Simulation summary

| crystal | case | method | remark | recoil energy at the ejection threshold [eV] | ratio of threshold recoil energy to frozen-atom removal energy |
|---|---|---|---|---|---|
| Si(100)-(2×1) surface with all dimers doubly occupied by Cl (one per dimer atom) | recoil ejection of SiCl from the surface, 1.18 nm² cell at 0 K, SiCl group kicked as a whole at 25° from the outward normal and a random open azimuth, 3 Si-Si bonds to the surface, its Si 1.94 Å below the highest atom | r2SCAN molecular dynamics | this method missed its lab check on differences between elements' cohesive energies; the threshold for a recoil of one of its atoms alone could be quite different | 9.17 | 1.47 |